crystal & system & functional & remark & quadrupole coupling C_Q of ¹¹⁵In [MHz] \\
\hline
underdense amorphous InGaZnO$_{4}$ of density 5.53 g/cm³ & In atom (bonded to 5 O; to 6 O without the defect; 2.29 Å from the defect) at an O vacancy (charge 0; the missing O was bonded to 3 In; nearest metals In at 1.8 Å, In at 2.3 Å, In at 2.3 Å, Ga at 3.6 Å and Zn at 3.6 Å) & LAK on r2SCAN geometries & such values missed their lab check, which had only other elements; a learned potential made the glass & 165 \\